formula  symmetry  method  average electron effective mass [m0]
SnCdLiNaS3Se  P1  PBEsol+D3  0.23
CdMg2S2O  Cm  DFT-r2SCAN  0.26